Simulation summary

AlNO4 in I-4 | GW (G0W0@PBE) | calculated smallest direct gap 9.086 eV
Al4Sb3P in P-43m | WC | mean electron effective mass 0.20 electron masses
rhombohedral BaTiO₃, +1.5% biaxial strain in the (0001) plane | HSE06 hybrid DFT | calculated band gap 4.1 eV [measured: BaTiO3 (P4mm): band gap = 3.1 eV (undoped, approximate)]
B1 LiCl, +2.4% biaxial strain in the (110) plane, other dimensions held | DFT (PBEsol) | calculated smallest direct gap 6.031 eV [measured: unstrained LiCl (rock salt, Fm-3m): band gap = 9.4 eV (mostly low-temperature values)]
NaCl-type CuO | DFT (PBE) | bulk modulus 177 GPa
Hf1 Mo1 O6 Sr1 in F-43m, #216 | DFT (PBE) (remark: doubtful) | hole mass (harmonic mean over directions) 1.548 m_e
rock-salt YSe | DFT-LDA | density of states within about 0.2 eV of the Fermi level 0.450 states/eV per atom | mean Fermi velocity 9.276 10⁵ m/s
Ge1 Ni3 Pt1 Si3 in Pm, #6, at 9 GPa | DFT (PBE) | density of states within about 0.2 eV of the Fermi level 0.281 states/eV per atom
alpha-GeTe in R3m, #160 | DFT (PBEsol) (remark: without LO-TO splitting) | highest zone-center phonon frequency 119 cm⁻¹ [measured: highest zone-centre phonon = 140 cm⁻¹ (rhombohedral, A1 mode, Raman)]
Pt1 S1 Se3 V1 in P3m1, #156 | PBE+D3(BJ) | lattice constant a 3.581 Å | lattice constant c 10.48 Å | density 7.351 g/cm³ | mean distance to the nearest neighbour 2.470 Å
CdZnO2 in Pmc21, +2.25% biaxial strain in the (010) plane, other dimensions held | PBE+D3(BJ) | calculated band gap 0.2 eV
hcp Ni in P63/mmc | RPBE (remark: doubtful) | mean Fermi velocity 1.877 10⁵ m/s
Cd1 Te1 in I-4m2, #119 | r2SCAN meta-GGA | density of states within about 0.2 eV of the Fermi level 0.321 states/eV per atom | mean Fermi velocity 10.95 10⁵ m/s
O4 Si1 Ti1 in I4₁md, #109, -1.5% biaxial strain in the (100) plane | DFT (PBEsol) | hole mass (harmonic mean over directions) 1.630 m_e
ordered ZnS₀.₅Te₀.₅ in P6₃mc, #186 | PET-OMat-S (machine-learned potential) | volume 25 Å³ per atom
Ba1 O6 Sr1 Zr2 in P4/mmm, #123, +3.6% biaxial strain in the (001) plane | DFT (PBEsol) | volume 15 Å³ per atom